RPBE//rev-vdW-DF2 gives the reaction Ru(PhEt)(chd)* → Ru(cyclo[CH2CHCHCHCHCH])(PhEt)* + H* on Ru(0001) precovered with 0.6 PhEt per nm² (1.59 nm² cell, PhEt: ethylbenzene, chd: 1,3-cyclohexadiene) (remark: the reactant is unbound in this method, so this means little) an activation barrier from the adsorbed reactant of 0.54 eV.
r2SCAN+rVV10//rev-vdW-DF2 predicts that CH3NCH* → CH3N* + CH* on Si-terminated Mo3Si(110) (remark: the same calculation in rev-vdW-DF2 missed its lab check) has an activation barrier from the adsorbed reactant of 0.96 eV.
optB88-vdW//rev-vdW-DF2 predicts that the reaction H2O* → OH* + H* on Mo(321) (remark: the same calculation in rev-vdW-DF2 missed its lab check) has an activation barrier from the adsorbed reactant of 0.38 eV and an energy of the transition state relative to the gas-phase reactant of -0.47 eV.
optB88-vdW//rev-vdW-DF2 predicts that bond cleavage in SiH2I2* yielding SiHI2* and H* on the Ni/Si-terminated (111) facet of NiSi decorated with Si adatoms at 2.6 nm⁻² (A = 1.16 nm²) (remark: the same calculation in rev-vdW-DF2 missed its lab check on clean surfaces' barriers; DFT didn't follow the whole path) has an activation barrier from the adsorbed reactant of 0.43 eV, a reverse activation barrier from the separately adsorbed products of 1.13 eV and an energy of the transition state relative to the gas-phase reactant of -0.29 eV.
RPBE//rev-vdW-DF2 gives the reaction CH3CH* → CH2CH* + H* on Si-terminated tetragonal WSi2(112) (remark: the surface itself rearranges) an activation barrier from the adsorbed reactant of 1.19 eV.
optB88-vdW//rev-vdW-DF2 predicts that H2O* → OH* + H* on the Si/Ti-terminated C54-TiSi2(131) surface (lattice parameters a < b < c) (remark: the same calculation in rev-vdW-DF2 missed its lab check) has an activation barrier from the adsorbed reactant of 0.47 eV and an energy of the transition state relative to the gas-phase reactant of -0.67 eV.
RPBE//rev-vdW-DF2 predicts that SiCl* + * → Cl* + Si* on Rh(211), with * a surface site has an activation barrier from the adsorbed reactant of 0.67 eV.
rev-vdW-DF2 gives scission of surface-bound COOH into surface-bound CO and OH on the Al termination of θ-CuAl2(001) (remark: this method missed its lab check) an activation barrier from the adsorbed reactant of 0.45 eV.
RPBE//rev-vdW-DF2 predicts that the reaction Mo((CH3)3CN)2(N(CH3)2)2(NH)* → Mo((CH3)3CN)2(N(CH3)2)2* + NH* on Mo/N-terminated β-Mo2N(001) has an activation barrier from the adsorbed reactant of 0.48 eV.
rev-vdW-DF2 gives the decomposition of chemisorbed or physisorbed CH2NH to surface-bound CH2N and H on Al/Co-terminated CoAl(110) (remark: this method missed its lab check) an activation barrier from the adsorbed reactant of 0.63 eV and an energy of the transition state relative to the gas-phase reactant of -1.38 eV.
optB88-vdW//rev-vdW-DF2 gives BH2OC(CH3)(CHC(CH3)(O))(ads) → BHOC(CH3)(CHC(CH3)(O))(ads) + H(ads) on Cu(111) (remark: the same calculation in rev-vdW-DF2 missed its lab check) an activation barrier from the adsorbed reactant of 0.67 eV and an energy of the transition state relative to the gas-phase reactant of 0.47 eV.
RPBE//rev-vdW-DF2 gives Al(CH2CHCH2)_ads → Al_ads + CH2CHCH2_ads on Al/Ni-terminated NiAl(110) (remark: the saddle has no imaginary mode on a rigid slab) an activation barrier from the adsorbed reactant of 1.67 eV.
r2SCAN+rVV10//rev-vdW-DF2 predicts that the reaction Ti(CH3CH(CH3)O)2* → Ti(CH3CH(CH3)O)(CH3C(CH3)O)* + H* on Al-terminated Al3Ti(110) (remark: the same calculation in rev-vdW-DF2 missed its lab check; may include the slab's own magnetism; the barrier may be too low, as DFT didn't follow the whole path) has an activation barrier from the adsorbed reactant of 1.04 eV.
RPBE//rev-vdW-DF2 gives the reaction C2H6* → 2 CH3* on Al/Ir-terminated IrAl(110) (remark: the reactant is unbound in this method, so this means little) an activation barrier from the adsorbed reactant of 3.17 eV.
rev-vdW-DF2 gives the surface reaction SiCl2I2* → SiClI2* + Cl* on the Si-terminated IrSi(011) surface (axes b < a < c) (remark: this method missed its lab check; only an estimate, as no saddle converged) an activation barrier from the adsorbed reactant of 0.62 eV and an energy of the transition state relative to the gas-phase reactant of -0.21 eV.
rev-vdW-DF2 gives CH3CHOH(ads) → CH2CHOH(ads) + H(ads) on the Co(0001) surface (remark: this method missed its lab check) an activation barrier from the adsorbed reactant of 0.35 eV.
r2SCAN+rVV10//rev-vdW-DF2 gives the reaction NbCp(CO)2* → Nb(CO)2* + (Cp)* on Si-terminated NbSi2(10-12) (remark: the same calculation in rev-vdW-DF2 missed its lab check; a much lower path may exist; DFT didn't follow the whole path) an activation barrier from the adsorbed reactant of 2.51 eV.
optB88-vdW//rev-vdW-DF2 gives the surface reaction Ti(CH3)(NH3)Cl3_ads → Ti(NH3)Cl3_ads + CH3_ads at the N/Ti-terminated (100) surface of TiN (remark: the same calculation in rev-vdW-DF2 missed its lab check) an activation barrier from the adsorbed reactant of 1.30 eV.
r2SCAN+rVV10//rev-vdW-DF2 predicts that CH3CH2C* -> CH3CHC* + H* on δ-Ni2Si(100) with Ni termination, in the b < a < c setting (remark: the same calculation in rev-vdW-DF2 missed its lab check) has an activation barrier from the adsorbed reactant of 0.40 eV.
optB88-vdW//rev-vdW-DF2 gives CH3N(CH3)CH2CHN(CH3)CH3* → CH3N(CH3)CH2CH* + N(CH3)2* on Si-terminated CoSi2(111) (remark: the same calculation in rev-vdW-DF2 missed its lab check) an activation barrier from the adsorbed reactant of 0.56 eV.
optB88-vdW//rev-vdW-DF2 predicts that SiH3SiH2SiH2* → SiH2SiH2* + SiH3* on Si-terminated RhSi(011) (MnP-type, b < a < c) (remark: the same calculation in rev-vdW-DF2 missed its lab check) has an activation barrier from the adsorbed reactant of 0.60 eV.
optB88-vdW//rev-vdW-DF2 gives Al–ligand bond scission on Al-terminated Al3Ta(110) (Al(CH3CH(CH2)CH3)Br2* → AlBr2* + CH3CH(CH2)CH3*) (remark: the same calculation in rev-vdW-DF2 missed its lab check) an activation barrier from the adsorbed reactant of 0.56 eV and an energy of the transition state relative to the gas-phase reactant of -1.70 eV.
RPBE//rev-vdW-DF2 gives the reaction cyclo[CH(SiH2)CHCHCHCH]* → cyclo[CH(SiH)CHCHCHCH]* + H* on Ru/Si-terminated CsCl-type RuSi(110) an activation barrier from the adsorbed reactant of 0.53 eV.
optB88-vdW//rev-vdW-DF2 predicts that dissociation of adsorbed CH2CCHCCH2 into CH2CCHCCH* and H* on Al-terminated RuAl(100) (remark: the same calculation in rev-vdW-DF2 missed its lab check) has an activation barrier from the adsorbed reactant of 1.16 eV.
r2SCAN+rVV10//rev-vdW-DF2 predicts that breakdown of CH3CH(CH3)NCHCO already adsorbed on nickel (111) into CH3CH(CH3)NCH* and CO* (remark: the same calculation in rev-vdW-DF2 missed its lab check) has an activation barrier from the adsorbed reactant of 0.43 eV.
rev-vdW-DF2 predicts that the fragmentation of the adsorbed aluminum amidinate Al(Me-amd)(C2H5)2 into adsorbed Al(Me-amd)(C2H5) and adsorbed C2H5 on Al3Sc(111) terminated by a plane of aluminum and scandium atoms (Me-amd: N,N'-dimethylacetamidinate) (remark: this method missed its lab check) has an activation barrier from the adsorbed reactant of 0.55 eV and an energy of the transition state relative to the gas-phase reactant of -0.89 eV.
r2SCAN+rVV10//rev-vdW-DF2 gives Hf(NH2)I2* → Hf(HI)(NH)I* on Hf/N-terminated HfN(100) (remark: the same calculation in rev-vdW-DF2 missed its lab check; the program warned about an electronic state) an activation barrier from the adsorbed reactant of 2.52 eV.
RPBE//rev-vdW-DF2 predicts that the dissociation of SiFI2* into SiFI* and I* on Si-terminated hexagonal MoSi2(10-11) (remark: an adsorbate has partly split; the surface itself rearranges) has an activation barrier from the adsorbed reactant of 0.20 eV.
rev-vdW-DF2 predicts that the decomposition of chemisorbed or physisorbed Rh(CH2CHCH2)(CO)2 to surface-bound Rh(CH2CHCH)(CO)2 and H on Al/Rh-terminated RhAl(110) (remark: this method missed its lab check) has an activation barrier from the adsorbed reactant of 1.09 eV and an energy of the transition state relative to the gas-phase reactant of -1.87 eV.
r2SCAN+rVV10//rev-vdW-DF2 gives H abstraction from Si2H6* forming SiH3SiH2* and H* on Ir(111) functionalized with 3.1 acac per nm² (1.61 nm² cell, acac: acetylacetonate) (remark: the same calculation in rev-vdW-DF2 missed its lab check on clean surfaces' barriers; it may split as it lands; the layer has a lower arrangement that the search missed; the barrier may be too high, as the path starts above the reactants' lowest state; the layer rearranges into a higher form than its reference, and a lower one may exist; the search may have missed a lower arrangement of the layer; the saddle is mainly another motion than the bond's breaking) an activation barrier from the adsorbed reactant of 0.44 eV.